DFT results

VW (space group P4/nmm, No. 129) was studied in DFT-LDA, where its volume per atom equals 14.0 Å^3/atom.